Computed values

crystal & symmetry & method & ω_max [cm^-1] & highest LO phonon frequency at Γ [cm^-1] & arithmetic mean of the phonon frequencies [cm^-1] & Debye temperature Θ_D based on the mean phonon frequency ⟨ω⟩ [K] & largest phonon band gap [cm^-1] & energy of zero-point lattice vibrations [meV per atom] \\
\hline
CrPSe3S & C2/m & r2SCAN+rVV10 & 509 & 504 & 216 & 415 & 97 & 40.2 \\